{"formula": "tetragonal Ba4UTi3O12", "sg": "I4/mmm, no. 139", "xc": "r2SCAN+U", "in-plane (ab) hole effective mass [m0]": 1.0}
{"formula": "triclinic BP2H5", "sg": "P1, no. 1", "xc": "r2SCAN+rVV10", "effective mass of holes at an angle of 10° to [1−10] [m0]": 0.57, "effective mass of holes at an angle of 20° to [110] [m0]": 2.7, "hole effective mass at 13° from the normal to the ab plane [m0]": 5.5}